Cu(111) with adsorbed CH2CHCC | rev-vdW-DF2 | shortest adsorbate-to-substrate C–Cu bond distance 1.98 Å | longest C-C bond length in the adsorbate 1.41 Å | r_max(C–H), adsorbate-internal bonds 1.10 Å